{"compound": "Bi₄SeTe₅", "space_group": "C2/m, monoclinic", "system": "(010) facet, 4.3 Å slab", "method": "HSE12", "calculated min. direct gap [eV]": 0.834}
{"compound": "Bi₃AsSe₂", "space_group": "C2/c, monoclinic", "system": "neutral Se vacancy (V_Se) (site 2 of 2), cell size N_atoms = 36", "method": "r2SCAN", "remark": "doubtful: the cells may differ in a second way, such as a distortion that only some of them made, so their differences needn't come from the stated change", "density of electronic states g(E) within roughly 0.4 eV on either side of the Fermi level [states/eV per atom]": 0.269}
{"compound": "Ba₂AuO₂Br", "space_group": "R3̄m, rhombohedral", "system": "(112̄0) facet, 6.4 Å slab", "method": "r2SCAN+D4", "calculated band gap Eg [eV]": 2.10}
{"compound": "RbF2", "space_group": "I4/mmm", "method": "r2SCAN+D3(BJ)+SOC", "density of electronic states g(E) within roughly 0.4 eV on either side of the Fermi level [states/eV per atom]": 0.855}
{"compound": "Mg8PdAu2", "space_group": "Immm", "system": "Li substituting for Mg (next to 2 Au, 8 Mg and 2 Pd), 1 in 32", "method": "PBEsol", "density of electronic states g(E) within roughly 0.4 eV on either side of the Fermi level [states/eV per atom]": 0.346}
{"compound": "tetragonal YNbO₄", "system": "Te atom occupying a Nb lattice site (Te_Nb), x_Te = 10%", "method": "N12", "net magnetic moment of the simulation cell (spin only) [μ_B]": 1, "largest local spin magnetic moment μ_spin [μ_B]": 0.166}
{"compound": "CaAlSiN₃", "space_group": "P2₁, monoclinic", "method": "TASK", "calculated min. direct gap [eV]": 4.768, "expt.": "CaAlSiN3 (Cmc21): optical gap 5.3 eV (powder, absorption edge, approximate, diffuse reflection)"}
{"compound": "NiAs-type MgTe", "method": "HSE06", "calculated widest band gap in the vicinity of the Fermi level [eV]": 1.461, "calculated E_LUMO − E_HOMO [eV]": 1.461, "expt.": "MgTe (phase not stated): band gap 3.49 eV"}
{"compound": "Y₈Ru", "space_group": "P6̄2m, hexagonal", "system": "neutral interstitial B atom (Bᵢ), cell size N_atoms = 27", "method": "r2SCAN", "largest displacement magnitude among host-lattice atoms [Å]": 0.307}
{"compound": "Nb₃CN₂", "space_group": "P6̄2m, hexagonal", "method": "r2SCAN", "density of electronic states g(E) within roughly 0.2 eV on either side of the Fermi level [states/eV per atom]": 0.432}
{"compound": "chalcopyrite CuGaSe₂", "system": "Zn atom occupying a Cu lattice site (Zn_Cu), 1/10 substitution", "method": "r2SCAN", "calculated widest band gap in the vicinity of the Fermi level [eV]": 0.464, "calculated E_LUMO − E_HOMO [eV]": 0.000, "expt.": "undoped CuGaSe2 (chalcopyrite, I-42d): band gap 1.68 eV"}
{"compound": "Hf₂V₃Pt", "space_group": "R3̄m, rhombohedral", "system": "neutral Pt vacancy (Vac_Pt), 24 atoms per supercell, pure elements as reference", "method": "r2SCAN", "defect formation energy [eV]": 5.85}